Computed values

We ran PBEsol on the (110) surface plane of CoNi2 (C2/c) (10.6 Å thick) and found that its net spin moment is 1.01 Bohr magnetons per atom.

When the (11-20) surface plane of RhCoNiAl3 (P3m1) (4.1 Å thick) is calculated with PBEsol, the net spin moment is 0.00 Bohr magnetons per atom.

When Sc6MnZnN2 (R32) is calculated with PBEsol+SOC, the net spin moment is 0.35 Bohr magnetons per atom.

When the (10-10) surface plane of FeCo3Ni8 (P-31m) (11.0 Å thick) is calculated with HSEsol (remark: doubtful: the cells may be in different spin or electronic states, so their differences needn't come from the stated change), the net spin moment is 1.28 Bohr magnetons per atom.

We ran HSE06 on the (110) surface of Rh2CoAl (Fm-3m) (4.2 Å film) and found that its net spin moment is 0.79 Bohr magnetons per atom.

When KReCl4F2 (I4/mmm) is calculated with TM, the net spin moment is 0.25 Bohr magnetons per atom.

When a sheet of Fe2Ga2S5 (P63/mmc) (1 layer) is calculated with HISS (remark: not the ground state), the net spin moment is 0.89 Bohr magnetons per atom.

We ran HISS on U2SbN2 (I4/mmm) and found that its net spin moment is 0.63 Bohr magnetons per atom.

We ran HSE06 on the (001) surface of NpB12 (Fm-3m) (11.1 Å film) and found that its net spin moment is 0.29 Bohr magnetons per atom.

We ran PBEsol on the (001) surface plane of FeBi2F8 (C2/m) (8.8 Å thick) and found that its net spin moment is 0.36 Bohr magnetons per atom.

When the (110) surface plane of AmP (Fm-3m) (11.9 Å thick) is calculated with PBEsol+SOC, the net spin moment is 2.82 Bohr magnetons per atom.

When Co2Ag2Cu (C2/m) is calculated with HSE12s, the net spin moment is 0.87 Bohr magnetons per atom.

When a (001)-oriented film of Fe2AgS3 (~11 Å thick) is calculated with PBEsol, the net spin moment is 0.34 Bohr magnetons per atom.

When the (010) surface plane of CrIr5 (Cmmm) (11.4 Å thick) is calculated with PBEsol, the net spin moment is 0.13 Bohr magnetons per atom.

We ran LDA on the (100) surface of FePt2Ni (I-4m2) (7.4 Å film) and found that its net spin moment is 1.09 Bohr magnetons per atom.

When a (10-10)-oriented film of Mg6MnGa2 (thickness ≈ 14 Å, indices referred to the ordered cell, Sn substituted for the outermost Ga) is calculated with HSE12s, the net spin moment is 0.50 Bohr magnetons per atom.